{"compound": "formation of [Au(C₂H₉N₂)(OH)]⁺ from [Au(H₂O)₂]⁺ and C₂H₈N₂ in aqueous solution with release of H₂O", "system": "ligand, in any protonation state: ethylenediamine", "method": "ωB97M-V/SMD//B3LYP-D4 with 12 explicit outer waters", "remark": "this method missed its lab check; the method's mean absolute error on like measurements is 1.8 log units; a structure keeps a stray imaginary mode", "log10 of the binding constant at 25 °C": 16.0, "standard Gibbs energy of reaction at 25 °C [kJ/mol]": -91.6}
{"compound": "AlMe2Cl adsorbed on amorphous SiO2 with 4.1 Si-CH3 per nm²", "system": "0.69 intact molecules per nm²", "method": "RPBE-D3//r2SCAN+rVV10", "remark": "not checked against measurements; one small patch, and a learned potential made the glass", "adsorption energy (against half a free [AlMe2Cl]2 molecule) [eV]": -0.26}
{"compound": "bare W(110)", "system": "ordered monolayer of the amine C4H11N (R-NH2 → RNH2*, R = butyl), 4.04 molecules per nm², 2 per cell", "method": "BEEF-vdW on rev-vdW-DF2 geometries", "remark": "not checked against measurements", "reaction energy per molecule (from the uncoated surface and the gas, negative if favourable) [eV]": -1.02, "work function of the uncoated surface [eV]": 5.07}
{"compound": "reaction TaCl₅* + AlH₂* → TaCl₄* + AlH₂Cl* on the Al-terminated Al₃Ta(110) surface", "method": "optB88-vdW//rev-vdW-DF2", "remark": "this method puts whole depositions too far uphill; the program warned about an electronic state", "reaction energy (each species adsorbed separately) [eV]": -1.48}
{"compound": "a-Si₃N₄ surface bearing 4.3 NH₂ groups and 4.3 NH groups per nm²", "system": "reaction N-H* + Ru(EtCp)2 → N-Ru(EtCp)* + EtCpH (Ru(EtCp)2 = bis(ethylcyclopentadienyl)ruthenium) at a full inhibitor layer of pivalic acid (bound by tBuCOOH + NH2* → C5H9O2* + NH3; 3.4 per nm²), 1.16 nm² surface unit cell", "method": "optB88-vdW//r2SCAN+rVV10", "remark": "not checked against measurements; a structure isn't fully relaxed; from a constrained structure, not a true saddle; its edge-sharing tetrahedra may be unusually reactive; one patch of a glass that a learned potential made; the slab has a lower form", "transition-state energy (relative to the separated reactants) [eV]": 8.96, "activation barrier (from the adsorbed state) [eV]": 9.81, "shift of the transition-state energy by the inhibitor (inhibited less uninhibited surface, each at its best site) [eV]": 7.67}
{"compound": "paratellurite (tellurium dioxide)", "system": "Hᵢ", "method": "HSE06", "remark": "not checked against measurements", "highest stable charge [e]": 1, "lowest stable charge [e]": -1}
{"compound": "gaseous SiH3(iBu)", "system": "name: isobutylsilane", "method": "ωB97X-D3(BJ)", "Si-H distance (center to ligand) [Å]": 1.488, "Si-C distance (center to ligand) [Å]": 1.876, "smallest C-Si-H angle [degrees]": 110, "largest C-Si-H angle [degrees]": 112, "smallest H-Si-H angle [degrees]": 108, "largest H-Si-H angle [degrees]": 109}
{"compound": "polar orthorhombic (Pca21) ZrO2 with Gd on 12.5% of the cation sites and Ta on 12.5% of the cation sites", "system": "stress-free, one quasi-random Zr24Gd4Ta4O64 cell, uniform polarization reversal with oxygen crossing the cation planes, through Pbcm", "method": "r2SCAN+rVV10", "mean travel of the anions relative to the cations [Å]": 0.710, "effective charge of an anion over its travel [e]": -2.02}
{"compound": "Σ9 symmetric tilt CSL boundary in fcc Ag with boundary plane (114) and misorientation axis [11̄0]", "method": "PBEsol + Landauer transport", "remark": "the same calculation in r2SCAN missed its lab check; a lower structure may exist; may depend on the cell's size", "specific resistance [fΩ m²]": 0.115, "mean electron reflection probability [%]": 9.10, "Landauer conductance per area [×10¹⁵ S/m²]": 0.7890}
{"compound": "bare Ru(0001)", "system": "reaction HfI4 → HfI4* (between the inhibitors) at a full inhibitor layer of 3-hexyne (bound by hexyne → C6H9* + ½ H2; 3.2 per nm²), less one molecule per cell,, 1.57 nm² cell, gas at 10 Pa", "method": "transition-state theory on optB88-vdW//r2SCAN+rVV10", "remark": "not checked against measurements; from a constrained structure, not a true saddle; the inhibitors move aside, over an unknown barrier; the top may be a constrained point on the way into the layer; with estimated vibrations", "Arrhenius activation energy of the reaction from the adsorbed state (250 °C) [eV]": 0.51, "log10 of the rate constant of the reaction from the adsorbed state in s⁻¹ (250 °C)": 8.5, "log10 of the reverse rate constant in s⁻¹ (250 °C)": -9.9, "log10 of the reaction probability per collision (250 °C)": -4.0}
{"compound": "In-doped wurtzite GaN with In on 33.3% of cation sites", "system": "(0001) film, +3% biaxial strain, one Ga₃₂In₁₆N₄₈ SQS", "method": "LDA", "remark": "not checked against measurements", "electromechanical coupling kt² [%]": 5.9}
{"compound": "Ir(111), with a quarter layer of O in fcc hollows (2×2)", "system": "I atom (bonded to 3 Ir of the surface) of reacted HfI4 (split into HfI3 (on Ir and O) and I (on Ir)), coverage 0.98 per nm²", "method": "PBEsol ΔSCF on r2SCAN+rVV10 geometries", "remark": "not checked against measurements; other products may be lower", "core-level I 3d5/2 binding-energy shift (relative to I bonded to Hf in gaseous HfI4, after adding the adsorbate-free surface's work function) [eV]": -0.76}
{"compound": "InGaZnO₄ (amorphous, low density, 4.75 g/cm³)", "system": "O atom (bonded to 1 In and 2 Ga; 3.25 Å from the defect) at interstitial H (charge +1; as a hydroxyl; nearest metals Ga at 2.5 Å, Ga at 2.7 Å, In at 2.8 Å, Ga at 3.3 Å and Ga at 3.9 Å)", "method": "r2SCAN", "remark": "not checked against measurements; a learned potential made the glass; includes a lasting rearrangement of the glass; without the cell's charged background, about 0.2 eV higher per unit of positive charge; with the core hole its sign may differ", "initial-state O 1s binding-energy shift (relative to its element's mean in the defect-free film) [eV]": 0.22, "initial-state O 1s binding-energy shift (relative to the same atom without the defect) [eV]": -0.20}
{"compound": "asymmetric 104° (2 3̄ 5)/(1̄ 0 1̄) GB in MnP-type NiSi with interstitial C", "system": "site no. 18 of 147 in order of increasing energy from a machine-learning potential, 0.79 solutes per nm²", "method": "LAK + Landauer transport", "remark": "the same calculation in r2SCAN missed its lab check on pure metals' clean boundaries; may depend on the cell's size; may not be converged", "specific resistance added to the clean boundary's [fΩ m²]": 0.11, "specific resistance [fΩ m²]": 2.12, "mean electron reflection probability (incident from the (2 -3 5) grain) [%]": 54.1, "mean electron reflection probability (incident from the (-1 0 -1) grain) [%]": 57.3, "Landauer conductance per area [×10¹⁵ S/m²]": 0.2634}
{"compound": "Si(001)-2×1 with adsorbed H on all spectator sites", "system": "band of the bend of SiH bonded to B and two Si (mixed with the rock of BH2 bonded to Ge and Si; one mode per cell) at the reacting site after the step BH3(g) → BH2* + H* (at the two atoms of one dimer (bare Si and bare Ge)), 2.4 nm² supercell", "method": "rev-vdW-DF2", "remark": "not checked against measurements; the product may have lower forms", "infrared intensity (per cell, field normal to the surface) [km/mol]": 0.0}
{"compound": "hydrogenated amorphous silicon carbonitride (a-SiCN:H, 21 at.% H, Si₄₆N₃₂C₂₆H₂₈ cell)", "system": "one H2O molecule, at the diffusion bottleneck of one model cell, within a ring of 4 silicon, 3 carbon and 1 nitrogen atoms, centred 1.4 Å from the nearest atom of the undistorted glass, with a closest contact of 1.51 Å between H and C", "method": "rev-vdW-DF2 on r2SCAN+rVV10 geometries", "remark": "not checked against measurements; the glass is a bond-switching model; for the intact gas, which may also react with the glass; a lower path may be missing", "barrier to permeation (highest point of the easiest path through the glass, relative to the free gas) [eV]": 5.17, "barrier to diffusion (highest point of the easiest path through the glass, relative to the lowest site) [eV]": 5.67}
{"compound": "the aqueous oxidation of the Ge-H bond of Ge(GeH3)2F-H (a cluster model of germanium) by peracetic acid", "system": "3 further explicit waters, etchant at 1 mol/L, multistep oxidation", "method": "LC-ωPBE-D3(BJ)/SMD//B3LYP-D4", "remark": "this method missed its lab check; B3LYP-D4 and ωB97M-V disagree, so the saddle may be misplaced; ωB97M-V's barriers for Ge and SiGe are far above those from measured etch rates", "Gibbs energy barrier at 25 °C (largest rise from the reactants or any minimum reached first) [kJ/mol]": 147.1, "log10 of the Eyring rate per bond in s⁻¹ (25 °C, 1 mol/L of etchant)": -13.0}
{"compound": "HfSiO₄ (hafnium silicate)", "space_group": "I4₁/amd", "system": "B_{Si}, charge 0, spin 1/2, about Cs symmetry, nucleus: Si with 4 O at 1.62 to 1.63 Å, 3.2 Å from the atom with the most spin", "method": "HSE06", "remark": "the isotropic part lacks core polarization", "isotropic ²⁹Si hyperfine coupling a [MHz]": 0.86, "axial ²⁹Si hyperfine coupling b (A∥ = a + 2b) [MHz]": -0.37}
{"compound": "Fe (iron)", "space_group": "Im3̄m", "system": "shear plane (110), shear direction [11̄0], remaining stresses zero", "method": "PBEsol", "volume change (at 1.4% shear strain) [%]": 0.0, "volume change (at 3.5% shear strain) [%]": 0.0, "volume change (at 7% shear strain) [%]": 0.2, "volume change (at 10.5% shear strain) [%]": 0.4, "volume change (at 14% shear strain) [%]": 0.8, "volume change (at 17.5% shear strain) [%]": 1.1}
{"compound": "an isolated pair of neutral C and Sr atoms", "system": "lowest electronic state found, classical scattering by the repulsive part of the potential, by centre-of-mass energy", "method": "scalar-relativistic r2SCAN", "remark": "not checked against measurements", "momentum-transfer cross section (at 100 eV) [Å²]": 2.52, "momentum-transfer cross section (at 300 eV) [Å²]": 1.45, "momentum-transfer cross section (at 1000 eV) [Å²]": 0.655, "momentum-transfer cross section (at 3000 eV) [Å²]": 0.280}
{"compound": "5-layer stack of MoS2 in AbA CaC AbA BaB AcA stacking", "system": "registry given bottom first, anions in caps", "method": "HSE06 on r2SCAN+rVV10 geometries", "remark": "not checked against measurements", "conduction band minimum relative to the vacuum above (at K) [eV]": -4.321, "share of the conduction band minimum on layer 1 from the bottom [%]": 0.00, "share of the conduction band minimum on layer 2 from the bottom [%]": 100, "share of the conduction band minimum on layer 3 from the bottom [%]": 0.00, "share of the conduction band minimum on layer 4 from the bottom [%]": 0.00, "share of the conduction band minimum on layer 5 from the bottom [%]": 0.00}
{"compound": "dissociation of VOBr₃⁻ into VOBr₂ and Br⁻ in the gas phase", "method": "ωB97M-V//ωB97X-D3(BJ)", "remark": "not checked against measurements; unsure, as CCSD(T) disagrees", "dissociation energy at 0 K [eV]": 2.98}
{"compound": "the aqueous equilibrium [WO2Cl2(H2O)2] ⇌ [WO2Cl2(OH)(H2O)]⁻ + H⁺", "method": "PBE0-D3(BJ)/SMD//B3LYP-D4 with no outer waters and a literature proton hydration energy", "remark": "the same calculation in ωB97M-V/SMD missed its lab check; the method's mean absolute error on like measurements is 4.1 log units", "pKa at 25 °C": -1.8}
{"compound": "rhombohedral perovskite lanthanum aluminate", "system": "Vac_{Al}, charge-state-specific ground-state geometry", "method": "HSE06", "remark": "rough, as the host's stress is far from linear; not checked against measurements", "lowest principal value of the elastic dipole (positive if it expands the crystal) (charge -3, Fermi level at the valence band top) [eV]": 11.9, "middle principal value of the elastic dipole (positive if it expands the crystal) (charge -3, Fermi level at the valence band top) [eV]": 11.9, "highest principal value of the elastic dipole (positive if it expands the crystal) (charge -3, Fermi level at the valence band top) [eV]": 13.2}